Task: estimate the r2SCAN result for the (11-20) NaLiYScSeS3 surface (R3m).
Answer: surface energy σ 0.67 J m-2

Task: estimate the r2SCAN+rVV10 result for Pt3Te8 (R-3).
Answer: V/N 25.1 Å3/atom

Q: What does r2SCAN give for La3ScAl2O9 (P-3c1)?
A: The optical dielectric constant is 4.52, the min ω_opt(Γ) is 13 cm^-1, the maximum zone-center phonon frequency with LO-TO splitting is 758 cm^-1 and the mean wavenumber of the polar vibrational modes is 165 cm^-1.

Task: estimate the r2SCAN+rVV10 result for Mg3H4O (R-3m).
Answer: MFP below which phonons contribute 50% of κ_lat at 300 K (r²SCAN, BTE) 25.5 nm, lattice contribution to the thermal conductivity at 300 K (directional average, single isotope per element, r2SCAN + BTE) 19.11 W/m·K and four-phonon scattering rate of heat-carrying phonons normalized to their total rate at 300 K (Boltzmann equation, r2SCAN functional) 6.0 %

Task: estimate the r2SCAN result for Er2CoB6 (P4/mbm).
Answer: V/N 10.3 Å3/atom

Q: What does r2SCAN give for B4As3P (Pmn21)?
A: The computed energy gap is 1.21 eV.

Task: estimate the PBEsol result for RbBiO3 (Pm-3m) (compare: structure).
Answer: GGA-PBEsol bandgap Eg 0.00 eV

Q: What does r2SCAN give for Mg8Cu2AgIn3 (Cmmm)?
A: The volumetric mass density is 4.45 g cm⁻³, the energy relative to the most stable decomposition products is 125 meV/atom, the E_coh per atom is 2.27 eV/atom and the density of states at the Fermi level is 0.32 per eV per atom.

Q: What does r2SCAN+rVV10 give for the (061) surface of AlSb (Pbam)?
A: The surface energy σ is 0.66 J m-2.

Task: estimate the r2SCAN+U result for RbCrTiV2O8 (P-1).
Answer: formation energy from the elements -2.64 eV/atom

Q: What does r2SCAN give for BaGa12O19 (P63mc)?
A: The formation energy from the elements is -2.17 eV/atom.

Q: What does HSE06 give for CaO2 (Pa-3)?
A: The computed Eg (direct) is 5.74 eV.

Q: What does r2SCAN give for TiO2 (Pmmn)?
A: The G is 51 GPa and the tensile modulus is 123 GPa.
In experiments on TiO2 (P42/mnm), the shear modulus is 111.5 GPa (polycrystal, 298 K, density 4250 kg/m3, read from graph). In experiments on TiO2 (rutile, P42/mnm), the Young's modulus is 290 GPa.

Task: estimate the r2SCAN result for ordered InAs0.5P0.5 (I-42d) (temperature: 300).
Answer: r2SCAN-BTE phonon thermal conductivity at 300 K, maximised over all directions 39.38 W/m·K, lattice contribution to the thermal conductivity at 300 K (directional average, single isotope per element, r2SCAN + BTE) 39.16 W/m·K, four-phonon contribution to the total scattering rate of heat-carrying phonons at 300 K (r2SCAN) 31 %, MFP below which phonons contribute 50% of κ_lat at 300 K (r²SCAN, BTE) 1058.6 nm, phononic thermal conductivity κph parallel to the crystallographic a axis at 300 K from the BTE at the r2SCAN level 39.38 W/m·K and lattice thermal conductivity along the b axis at 300 K (BTE, r2SCAN) 39.38 W/m·K

Q: What does r2SCAN+U give for Na2FeRhO4 (P2/m)?
A: The total magnetic moment per atom is 0.00 Bohr magnetons per atom.

Task: estimate the Boltzmann equation in r2SCAN+rVV10, with Mg's mass set to 50.9 result for MgVS2 (R-3m) (temperature: 300, mass of: Mg, mass: 50.9).
Answer: average phonon linewidth-to-frequency ratio at 300 K from the r2SCAN Boltzmann transport equation with the mass of one element modified 1.44 %, relative coherence contribution to the lattice thermal conductivity at 300 K (BTE, r2SCAN, one element's mass changed) 2.21 %, relative weight of four-phonon processes in the scattering of heat-conducting phonons at 300 K after changing the mass of one atomic species (r2SCAN Boltzmann transport) 12.2 % and κ-weighted median phonon MFP at 300 K with mass substitution on one element (Boltzmann transport, r2SCAN meta-GGA) 22.2 nm

Task: estimate the HSE06 result for CaGd2BeAl2Si2O12 (I41/acd).
Answer: computed Eg (direct) 5.35 eV and computed band gap in the presence of spin-orbit coupling 5.31 eV

Q: What does HSE06, with r2SCAN's spin-orbit correction and a shift set by hand give for Ga6GeAs4Se5 (C2) (wavelength: 580, thickness: 500, diameter: 5, bias: 0, gap: HSE06, bands: semilocal, shift: -0.2) (remark: with an input set by hand)?
A: The computed band gap energy Eg of the photodiode material is 1.24 eV.

Task: estimate the r2SCAN result for In4Ga3Al3O12N2 (P-6m2).
Answer: K0 201 GPa

Q: What does HSE06 give for Ba6LaY(BO3)6 (R-3)?
A: The computed Eg (direct) is 6.37 eV and the computed band gap in the presence of spin-orbit coupling is 6.35 eV.

Q: What does r2SCANh give for La2Ti2O7 (P21)?
A: The formation energy from the elements is -3.68 eV/atom.

Q: What does r2SCAN give for Hf2BAs (P63/mmc)?
A: The total magnetic moment per atom is 0.00 Bohr magnetons per atom.

Q: What does r2SCAN give for ZrMoC2 (R3m)?
A: The formation energy from the elements is -0.46 eV/atom.

Task: estimate the r2SCAN result for RuSb2Te (P21/c).
Answer: K0 96 GPa

Q: What does r2SCAN give for CaBeBCN (P4/mbm)?
A: The V/N is 10.5 Å3/atom.

Q: What does DD-RSH-CAM with spin-orbit coupling give for As2Te2S (R-3m)?
A: The computed energy gap is 0.70 eV.

Q: What does PBEsol give for the (11-23) TiFe8Ru2Si9 surface (R-3m) (no spin)?
A: The surface energy σ is 2.36 J m-2.

Q: What does PBEsol give for LiPt5Cu2Zn2H2 (P4/mmm)?
A: The formation energy from the elements is -0.29 eV/atom.

Q: What does r2SCAN give for the (103) MgCoRhS4 surface (Imma) (no spin)?
A: The surface energy σ is 0.98 J m-2.

Q: What does r2SCAN give for In2Si2O7 (P41212)?
A: The electronic part of the relative permittivity at the r²SCAN level is 3.41.

Q: What does r2SCAN give for CaNd6Sc7Te14 (R-3)?
A: The K0 is 59 GPa.

Task: estimate the r2SCAN result for ordered Mg0.75Cd0.25Se0.125S0.875 (P-4m2).
Answer: formation energy from the elements -1.42 eV/atom